First-principles data

H2F3⁻ attack in water that opens the Si(OH)2O(SiH2O)2 ring (a cluster mimicking strained SiO2) at the Si–O bond of Si(OH)2-O, 3 additional explicit water molecules, 1 M etchant, associative mechanism / ωB97M-V/SMD//B3LYP-D4 (remark: this method missed its lab check) / electronic energy of the reactant complex relative to the separated reactants -56.3 kJ/mol / electronic energy of the first transition state relative to the separated reactants (Si-F forms and H transfer) -16.1 kJ/mol / electronic energy of the intermediate relative to the separated reactants (adduct) -46.5 kJ/mol / electronic energy of the second transition state relative to the separated reactants (Si-O breaks and H transfer) -31.5 kJ/mol / electronic energy of the product complex relative to the separated reactants -69.1 kJ/mol
single interstitial Ir atom in a-ZrO2, charge state +2, EF at midgap, averaged over the lowest-energy site of each cell / HSE06 on r2SCAN geometries (remark: not checked against measurements; a learned potential made the glass) / solution energy (against a free Ir atom) -4.38 eV
Si2H6* on Co/Si-terminated CoSi(100) bearing 3.2 pre-adsorbed N,N′-dimethylacetamidinate (Me-amd) ligands per nm², 1.56 nm² cell, Me-amd: N,N'-dimethylacetamidinate / optB88-vdW//rev-vdW-DF2 (remark: the same calculation in rev-vdW-DF2 missed its lab check on clean surfaces; it may split as it lands; the layer has a lower arrangement that the search missed) / adsorption energy (negative if bound) -0.81 eV
antiparallel bilayer of GaSe-type AlSe on SnS2 in AbC CbbC stacking, registry given bottom first, anions in caps, strained to a shared lattice constant a / r2SCAN+rVV10 (remark: not checked against measurements) / energy relative to AbC AccA stacking 68.04 meV per unit cell / interlayer spacing between the facing atomic planes 3.864 Å / electrostatic potential step (vacuum above minus below) 16.6 mV